DFT results

Calculations on La5Mg4Cu4 (space group I4/m) with DFT (r2SCAN) yield an average volume per atom of 24.8 A^3/atom.